Calculated properties

1. CsKMgPb [Pm], Sb substituting for Pb, 1 in 12: hybrid DFT (HSE06) substitutional energy -0.98 eV
2. tetragonal TiV₅Sn₂ [P-4m2]: hybrid DFT (HSE06) average DOS within approximately ±0.4 eV of the Fermi level 0.913 states/eV per atom
3. PrNi4Cd [F-43m], Ga substituting for Cd, 1 in 4: BEEF-vdW (remark: doubtful: it includes the strain energy of another functional's geometry) substitutional energy -0.42 eV
4. tetragonal Pd₁₂NiSn₃ [P4/mmm], neutral Nᵢ, 32-atom supercell: DFT (r2SCAN) largest atomic shift in the host crystal 0.236 angstrom
5. (10-10) hexagonal Mg₆In₂Ga surface [P-62m], t_film = 20.8 Å: DFT (r2SCAN) WF 3.96 eV
6. tetragonal LaPd₆In [P4/mmm], neutral V_{La}, 32-atom supercell: DFT-PBEsol computed occupied-unoccupied gap 0.000 eV
7. Ir2CoPt [P4mm], Pd substituting for Co, 1 in 8: DFT (r2SCAN) (remark: doubtful: it includes the strain energy of another functional's geometry) substitutional energy 0.14 eV
8. Ba2Ir3O9 [I23], P substituting for O (site 2 of 2), 1 in 18: AM05 average DOS within approximately ±0.4 eV of the Fermi level 0.502 states/eV per atom
9. tetragonal InTe [I4/mcm], Bi substituting for In (4-fold site), 1 in 16: hybrid DFT (HSE06) (remark: doubtful) substitutional energy 1.19 eV
10. Tl2Au4S3 [Pmmn], neutral S-on-Au antisite (site 1 of 2), 36-atom cell: hybrid DFT (HSE06) mean radial displacement of the defect's first coordination shell (positive outward) 0.156 angstrom, largest atomic shift in the host crystal 0.535 angstrom
11. tetragonal CuInSiTe₄ [I-4], Zn_{Cu}, substitution level 1/5: DFT (r2SCAN) a-axis length 6.307 angstrom, c-axis length 11.34 angstrom, mean dopant-site bond length (CN = 4) 2.663 angstrom, volume change per atom 1.811 %
12. Zr2TiVTe8 [C2/m]: r2SCAN+D3(BJ) net magnetization 0.12 μB/atom